1. YCuC [P4<sub>2</sub>/mmc]: r²SCAN volume per atom 15.8 Å^3/atom
2. Ba<sub>3</sub>Sb<sub>2</sub>P [P-62m]: TM volume per atom 38.7 Å^3/atom
3. Nb<sub>3</sub>VO<sub>8</sub>F<sub>4</sub> [Pmm2]: r²SCAN volume per atom 14.6 Å^3/atom
4. Ni5PdSi3 [Amm2]: GFN1-xTB (tight binding) volume per atom 13.2 Å^3/atom